formula & case & functional & remark & result \\
\hline
the aqueous oxidation of the Ge-Si bond of Ge(SiH3)(OH)2-SiH3 (a cluster model of SiGe) by H2O2 & 6 further explicit waters, etchant at 1 mol/L, multistep oxidation & PBE0-D3(BJ)/SMD//B3LYP-D4 & this method missed its lab check; no saddle was found, so a constrained structure stands in for it & Gibbs free energy of TS3 (Ge-Si bond cleavage) relative to the separated reactants at 25 °C 62.6 kJ/mol \\
gaseous Mo(acac)2 & name: bis(acetylacetonato)molybdenum & binary-encounter-Bethe (BEB) theory on G0W0 levels//ωB97X-D3(BJ) & not checked against measurements & Maxwellian electron-impact ionization rate coefficient at T_e = 2 eV 2.1e-15 m³/s; Maxwellian electron-impact ionization rate coefficient at T_e = 3 eV 1.2e-14 m³/s; Maxwellian electron-impact ionization rate coefficient at T_e = 5 eV 6.2e-14 m³/s; Maxwellian electron-impact ionization rate coefficient at T_e = 10 eV 2.8e-13 m³/s \\
interstitial H in amorphous In-Ga-Sn-O with an In:Ga:Sn atomic ratio of 1:1:1 & -1 charge state, OH with O bonded to Sn (2.18 Å) and In×2 (2.18/2.30 Å), d(H···O) = 1.5 Å to the next O & r2SCAN meta-GGA & a learned potential made the glass; this method's wavenumbers just missed their lab check & harmonic vibrational frequency of the O-H stretch 2491 cm^-1; d(O–H) 1.028 Å; Bader atomic charge of H 0.62 e \\
HfO₂ (orthorhombic, Pca21, polar) with 3.12% of the anions replaced by N and 3.12% by H & relaxed lattice, Hf₃₂O₆₀N₂H₂ simulation cell & HSE06 on r²SCAN+rVV10 geometries & not checked against measurements & theoretical bandgap (counting any defect levels) 5.5 eV \\
surface reaction HCOOH_ads → CHOH_ads + O_ads on Ru(0001) with 2.9 × 10¹⁴ cm⁻² of preadsorbed CH₂CHCH₂ & 1.02 nm² surface supercell & r²SCAN+rVV10//rev-vdW-DF2 & the same calculation in rev-vdW-DF2 missed its lab check on clean surfaces' barriers; an adsorbed state may be short-lived & reverse E_a relative to isolated adsorbed products 1.17 eV \\
gaseous SnH2(OH2) & name: aquadihydridotin & G0W0@ωB97X-D3(BJ)//ωB97X-D3(BJ) & not checked against measurements & binding energy of the occupied level numbered 2 from the HOMO, degenerate sets counted once 10.4 eV; binding energy of the occupied level numbered 3 from the HOMO, degenerate sets counted once 13.5 eV; binding energy of the occupied level numbered 4 from the HOMO, degenerate sets counted once 15.7 eV; binding energy of the occupied level numbered 5 from the HOMO, degenerate sets counted once 16.6 eV; binding energy of the occupied level numbered 6 from the HOMO, degenerate sets counted once 20.3 eV; binding energy of the occupied level numbered 7 from the HOMO, degenerate sets counted once 34.0 eV \\
reaction SiH₃CH₃* → SiH₂CH₃* + H* on Si-terminated CoSi₂(111) precovered with 6.3 CH₂CHCH₂ per nm² & 1.12 nm² surface supercell & rev-vdW-DF2 & not checked against measurements; the surface itself rearranges; the layer rearranges into a higher form than its reference, and a lower one may exist; the search may have missed a lower arrangement of the layer & reaction energy for separately adsorbed reactants and products 0.63 eV \\
HCl-adsorbed GaAs(110) (surface density 4.4 HCl nm⁻², no preadsorbed species) & surface unit cell of 1.35 nm² & HSE06//r²SCAN+rVV10 & r2SCAN+rVV10 missed its lab check on level shifts & energy of the highest occupied electronic state in the slab's upper half, with the vacuum level at zero -6.47 eV; conduction band edge of the slab's upper half on the absolute (vacuum) scale -4.46 eV \\